Calculations on Si: the Si(001) surface with 1 As, 2 B and 2 H added, structure d0fc21 with PBEsol yield an energy difference ΔE with respect to the starting configuration of -1.52 eV.